Computed values

Ni5CuAl2 (I4/mmm) | DFT (r2SCAN) | ⟨q_Bader⟩(Ni) -0.71 e | ⟨q_Bader⟩(Cu) -0.45 e | ⟨q_Bader⟩(Al) 2.01 e
Nb2V4W5 (P-1) | DFT (r2SCAN) | ⟨q_Bader⟩(Nb) 0.30 e | ⟨q_Bader⟩(V) 0.55 e | ⟨q_Bader⟩(W) -0.56 e
Sr2(CN2)Br2 (C2/m) | DFT (r2SCAN) | ⟨q_Bader⟩(Sr) 1.62 e | ⟨q_Bader⟩(C) 1.72 e | ⟨q_Bader⟩(N) -1.67 e | ⟨q_Bader⟩(Br) -0.80 e
Sr2ScIrO6 (C2/m) | DFT (r2SCAN) | ⟨q_Bader⟩(Sr) 1.63 e | ⟨q_Bader⟩(Sc) 2.07 e | ⟨q_Bader⟩(Ir) 2.06 e | ⟨q_Bader⟩(O) -1.23 e
Rb2GeAs2 (Ibam) | r²SCAN+rVV10 | ⟨q_Bader⟩(Rb) 0.76 e | ⟨q_Bader⟩(Ge) 0.42 e | ⟨q_Bader⟩(As) -0.97 e
Au8In3Ga2 (C2/m) | DFT (r2SCAN) | ⟨q_Bader⟩(Au) -0.47 e | ⟨q_Bader⟩(In) 0.77 e | ⟨q_Bader⟩(Ga) 0.73 e
Ce4OS4Cl2 (Cmc21) | DFT (r2SCAN) | ⟨q_Bader⟩(Ce) 1.97 e | ⟨q_Bader⟩(O) -1.34 e | ⟨q_Bader⟩(S) -1.25 e | ⟨q_Bader⟩(Cl) -0.77 e
BaAgGaSn2 (I-4m2) | DFT (r2SCAN) | ⟨q_Bader⟩(Ba) 1.29 e | ⟨q_Bader⟩(Ag) -0.43 e | ⟨q_Bader⟩(Ga) -0.13 e | ⟨q_Bader⟩(Sn) -0.36 e
La2Mg2Al15 (R-3m) | DFT (r2SCAN) | ⟨q_Bader⟩(La) 1.30 e | ⟨q_Bader⟩(Mg) 1.52 e | ⟨q_Bader⟩(Al) -0.37 e
SrMnPoO6 (P312) | DFT (r2SCAN) | ⟨q_Bader⟩(Sr) 1.71 e | ⟨q_Bader⟩(Mn) 2.00 e | ⟨q_Bader⟩(Po) 2.96 e | ⟨q_Bader⟩(O) -1.11 e
Ac2CrTeO8 (P-1) | DFT (r2SCAN) | ⟨q_Bader⟩(Cr) 2.01 e | ⟨q_Bader⟩(Ac) 2.35 e | ⟨q_Bader⟩(Te) 3.40 e | ⟨q_Bader⟩(O) -1.26 e
Cs2YPuS4 (P2/m) | r²SCAN+rVV10 | ⟨q_Bader⟩(Cs) 0.78 e | ⟨q_Bader⟩(Y) 2.04 e | ⟨q_Bader⟩(Pu) 1.83 e | ⟨q_Bader⟩(S) -1.36 e